Simulation summary

Calculations on N_O in the Mo(110)–m-HfO2(010)–Mo(110) capacitor stack (interface #1, 4.4 Å from the electrode's outermost atomic layer, in the monoclinic phase of HfO2, CN = 3 (Hf), 9.4×10¹³/cm²) with r2SCAN (remark: one site in one model; not checked against measurements) yield a formation energy with EF at the electrode Fermi level, relative to N2 and O2 molecules of 3.36 eV.